formula  space group  system  functional  volume per atom [Å3/atom]
PtNi₃Si₂  P6̄m2  at 3 GPa  r²SCAN  12